{"compound": "Ra3USe7", "space_group": "Imm2", "method": "r²SCAN+rVV10", "total magnetic moment per atom [μB/atom]": 0.00}
{"compound": "NiZr6Cl15", "space_group": "Im-3m", "method": "r²SCAN", "total magnetic moment per atom [μB/atom]": 0.05}
{"compound": "Rb2KPdO2", "space_group": "Pnnm", "method": "r²SCAN+rVV10", "total magnetic moment per atom [μB/atom]": 0.00}
{"compound": "Pt2Pd7CaSr2", "space_group": "R-3m", "method": "r²SCAN", "total magnetic moment per atom [μB/atom]": 0.07}
{"compound": "TiBe2CsF8", "space_group": "P-1", "method": "r²SCAN+U", "total magnetic moment per atom [μB/atom]": 0.08}
{"compound": "MnMgLa2Sr2O8", "space_group": "P4/mmm", "method": "r²SCAN+U", "total magnetic moment per atom [μB/atom]": 0.00}
{"compound": "TaMnCa2O6", "space_group": "P21/m", "method": "r²SCAN+U", "total magnetic moment per atom [μB/atom]": 0.00}
{"compound": "FePO4", "space_group": "C2221", "method": "r²SCAN+U", "total magnetic moment per atom [μB/atom]": 0.00}
{"compound": "ZnTiZr2C", "space_group": "P4/mmm", "method": "r²SCAN", "total magnetic moment per atom [μB/atom]": 0.00}
{"compound": "C2H14F2Fe2N2O10S2", "space_group": "P-1", "method": "r²SCAN+U+rVV10", "total magnetic moment per atom [μB/atom]": 0.00}
{"compound": "C5H6N2NiO6", "space_group": "P-1", "method": "r²SCAN+U+rVV10", "total magnetic moment per atom [μB/atom]": 0.10}
{"compound": "Ta4NbS8", "space_group": "P63/mmc", "method": "r²SCAN", "total magnetic moment per atom [μB/atom]": 0.12}
{"compound": "Ir2Rh4Fe3", "space_group": "C2/m", "method": "r²SCAN", "total magnetic moment per atom [μB/atom]": 0.00}
{"compound": "ZnCoPO5H", "space_group": "P-1", "method": "r²SCAN+U", "total magnetic moment per atom [μB/atom]": 0.00}
{"compound": "PuPd2Au4", "space_group": "I4/mmm", "method": "r²SCAN", "total magnetic moment per atom [μB/atom]": 0.00}
{"compound": "HfFe2Sr3O9", "space_group": "P-3m1", "method": "r²SCAN+U", "total magnetic moment per atom [μB/atom]": 0.53}